Calculated properties

bare wurtzite ZnO(10-10), ordered monolayer of the carboxylic acid C19H38O2 (R-COOH → RCOO* + H*, R = octadecyl, H* on a surface anion), 2.98 molecules per nm², 1 per cell
functional: optB88-vdW on rev-vdW-DF2 geometries
remark: this kind of calculation missed its lab check; such changes were mostly too negative
change in work function on coating (the step in the vacuum level, with no band bending): -0.77 eV

Al(N(CH3)2)(Me-amd) adsorbed on Al-terminated Ni2Al3(10-11), Me-amd: N,N'-dimethylacetamidinate
functional: r2SCAN+rVV10//rev-vdW-DF2
remark: the same calculation in rev-vdW-DF2 missed its lab check
formation energy (against Al(s), CH4(g), NH3(g) and H2(g)): 3.54 eV

hydroxylated bixbyite In2O3(111), with 3.4 bridging OH per nm², F atom (in C2F3O2; bonded to C; one of 3 alike) of the adsorbed product of the step OH* + CF3COOH → O2CCF3* + H2O, coverage 0.56 per nm²
functional: HSE06 ΔSCF on r2SCAN+rVV10 geometries
remark: its lab check passed, but had no case like this; the product may have lower forms
core-level F 1s binding energy (from the vacuum level of the adsorbate-free surface, calibrated to one measured line): 693.00 eV

bare monoclinic HfO2(001), ordered monolayer of the thiol C6H5F9S (R-SH → RS* + H*, R = 1H,1H,2H,2H-perfluorohexyl, H* on a surface anion), 2.53 molecules per nm², 2 per cell
functional: optB88-vdW on rev-vdW-DF2 geometries
remark: this kind of calculation missed its lab check; such changes were mostly too negative; the surface may rebuild to a lower form
change in work function on coating (the step in the vacuum level, with no band bending): -0.12 eV

diffusion of the pair of substitutional Cl and a vacancy on Cu sites along the (101)[010] symmetric tilt grain boundary in θ-CuAl2
functional: r²SCAN
remark: not checked against measurements; the defect's lowest form includes an antisite, and might come apart; a lower structure of the clean boundary exists
segregation energy from the same defect in bulk CuAl2 (negative if bound): -1.46 eV

SiH3N(CH3)2 adsorbed on Ru/Si-terminated CsCl-type RuSi(110) precovered with 2.1 tmm per nm², 0.97 nm² cell, tmm: trimethylenemethane
functional: rev-vdW-DF2
remark: an adsorbed state may be short-lived; it may split as it lands
shortest bond from adsorbate Si to surface Ru: 2.41 Å
shortest bond from adsorbate Si to surface Si: 2.89 Å
shortest bond from adsorbate H to surface Ru: 1.68 Å
C-N bond length within the adsorbate: 1.46 Å
N-Si bond length within the adsorbate: 1.77 Å
longest Si-H bond length within the adsorbate: 1.84 Å

a Si vacancy near the interface of SiO2 on Si(111), 3.8 Å into the Si from interface 2, at a site bonded to 4 Si
functional: HSE
remark: one site in one model; the defect moves or rebonds away from this site
net spin moment (charge state 0): 0.00 μB
shortest distance across the vacancy, Si-Si (charge state 0): 2.51 Å

rock-salt lead selenide [No. 225], silver interstitial
functional: r2SCAN+rVV10 with HSE06 band edges + a hydrogenic model with r2SCAN's band mass
remark: a lower state may be missing; spin-orbit coupling matters here, and is left out; less sure for a partly filled d or f shell; this method missed its lab check
transition level above valence band (+1/0): 0.72 eV
transition level below conduction band (+1/0): 0.00 eV

low-cristobalite SiO2(101) with 4.9 single silanol groups per square nanometre, reaction O-H* + CrCp2 → O-Cr(C5H5)* + CpH (first ligand exchange), 1.63 nm² slab cell
functional: r2SCAN+rVV10
remark: not checked against measurements
adsorption energy before reaction (negative if bound): -0.75 eV
reaction energy (from the separated reactants to the separated products): 0.76 eV
reaction energy (from the separated reactants to the separated products, at the best site found): 0.05 eV
reaction energy (from the separated reactants to the adsorbed products, before desorption): -0.54 eV
desorption energy of the gaseous product: 1.30 eV

NiSi2 (nickel disilicide) [No. 225], osmium substituting for silicon, Δμ_i ≤ 0 and vacancy E_f ≥ 0 as the only bounds on the rich limits, no limits from other compounds
functional: r²SCAN
remark: not checked against measurements
solution energy (Ni-rich, Os from bulk Os): 0.17 eV
solution energy (Si-rich, Os from bulk Os): 0.34 eV

bare Pt(111), ordered monolayer of the phosphonic acid C11H23O3P (R-PO(OH)2 → RPO3H* + ½ H2, R = undec-10-enyl), 4.28 molecules per nm², 2 per cell
functional: BEEF-vdW on rev-vdW-DF2 geometries
remark: not checked against measurements
reaction energy per molecule (from the uncoated surface and the gas, negative if favourable): -0.86 eV
work function of the uncoated surface: 5.92 eV

gallium zinc oxide (amorphous, 2 Ga per 1 Zn), O atom (bonded to 2 Ga and 1 Zn; 2.86 Å from the defect) at interstitial H (charge -1; as H on metal; nearest metals Ga at 1.5 Å, Ga at 2.6 Å, Ga at 2.8 Å, Ga at 3.1 Å and Zn at 3.1 Å)
functional: HSE06 on r2SCAN geometries
remark: such values missed their lab check; a learned potential made the glass; usually not the lowest form at this charge; includes a lasting rearrangement of the glass
quadrupole coupling C_Q of ¹⁷O: 4.91 MHz

gaseous OsOCl3, name: trichlorooxoosmium
functional: binary-encounter-Bethe (BEB) theory on G0W0 levels//ωB97X-D3(BJ)
remark: not checked against measurements
electron-impact ionization rate coefficient (Maxwellian electrons, kT = 2 eV): 3.4e-16 m³/s
electron-impact ionization rate coefficient (Maxwellian electrons, kT = 3 eV): 3.1e-15 m³/s
electron-impact ionization rate coefficient (Maxwellian electrons, kT = 5 eV): 2.1e-14 m³/s
electron-impact ionization rate coefficient (Maxwellian electrons, kT = 10 eV): 1.1e-13 m³/s

gallium zinc oxide (amorphous, 5 Ga per 1 Zn), Zn atom (bonded to 4 O; to 5 O without the defect; 2.23 Å from the defect) at an O vacancy holding one H (charge -1; as H on metal; the missing O was bonded to 2 Ga and 2 Zn; nearest metals Zn at 1.6 Å, Ga at 1.8 Å, Ga at 2.1 Å, Zn at 2.2 Å and Ga at 3.2 Å)
functional: r²SCAN
remark: such values missed their lab check; a learned potential made the glass; metals trap two of the electrons
quadrupole coupling C_Q of ⁶⁷Zn: -20.0 MHz
field-gradient asymmetry η: 0.46

TiSi2 (titanium disilicide) [No. 63], bound S–vacancy pair, with the vacancy on the Ti site,, S in 8-fold Si coordination
functional: r²SCAN
vibrational energy ħω of S in the fixed host (lowest of three modes): 27 meV
vibrational energy ħω of S in the fixed host (middle of three modes): 27 meV
vibrational energy ħω of S in the fixed host (highest of three modes): 43 meV

indium gallium oxide (amorphous, 1 In per 2 Ga), O atom (neighbours Ga at 1.87 Å (which has 4 O), Ga at 1.88 Å (4 O), Ga at 1.97 Å (4 O)), no defects, quench #8
functional: HSE06 ΔSCF on r2SCAN geometries
remark: not checked against measurements; a learned potential made the glass
core-level O 1s binding-energy shift (relative to its element's mean in the defect-free film): 1.03 eV